First-principles data

## BaSn₂Te₃(110) surface (Pmc2₁, no. 26), 12.3 Å thin film
hybrid DFT (HSE06) results
computed E_gap: 1.04 eV

## La3Co (Pnma)
r2SCAN+rVV10 results
V/N: 28.9 Å^3/atom

## Ta₂WGe₆(001) surface (C222, no. 21), 20.1 Å thin film
r2SCAN+SOC results
workfunction: 4.30 eV

## Pd3S8 (R-3), P substituting for S (4-fold site), 1 in 24
DFT (r2SCAN) results
unit-cell edge length a: 8.371 angstrom
cell parameter along the c axis: 9.920 angstrom
mean separation between the doped site and its nearest neighbour (NN): 2.067 angstrom
change in average atomic volume: -0.367 %

## Hf₃CuGa₃ (C2/m, no. 12)
SevenNet-l3i5 (machine-learned potential) results
formation enthalpy: -0.46 eV atom⁻¹

## Ta₅W(010) surface (Cmmm, no. 65), 20.8 Å thin film
DFT (PBEsol) results
surface energy γ: 2.65 J/m^2

## VMn₂Se₃ (Pm, no. 6)
r2SCAN+rVV10 results
largest single-site spin moment (m_max): 3.868 μ_B

## ordered Sr₂InAu₃Sn₁.₅Ge₂.₅ (Fmm2, no. 42)
optPBE-vdW results
V/N: 24.6 Å^3/atom

## Y₃Pd₂Al (P4/mmm, no. 123)
SevenNet-l3i5 (machine-learned potential) results
compression modulus: 81 GPa

## CuAsF₅ (C2/c, no. 15)
r2SCANh results
remark: not the ground state; doubtful
computed maximum bandgap in the neighbourhood of the Fermi energy: 3.329 eV

## CrCu7 (Fm-3m)
r2SCAN-L results
mean density of states in a window of roughly ±0.4 eV centred on EF: 0.356 states/eV per atom
spin polarization ratio near the Fermi energy: -5.13 %
largest single-site spin moment (m_max): 3.493 μ_B

## SrZnSb₂ (I4/mmm, no. 139)
DFT (r2SCAN) results
unit-cell edge length a: 4.395 angstrom
cell parameter along the c axis: 23.20 angstrom
D_calc: 5.877 g/cc
average nearest-neighbor distance ⟨dNN⟩: 3.014 angstrom
shortest interatomic contact: 2.755 angstrom